DFT results

Formula; Space group; Method; B0 [GPa]
SnIn4CaSe8; R3m; r2SCAN+rVV10; 53
In2Cu2PtNiZr2; P-4m2; r²SCAN; 148